As measured, TiTe2 (P-3m1) has a formation enthalpy of -50.9 kcal/mol. According to PET-OMAD-S (machine-learned potential), titanium ditelluride (space group P6₃mc, #186) (remark: doubtful: it includes the strain energy of another functional's geometry) has a formation energy of -0.70 eV/atom.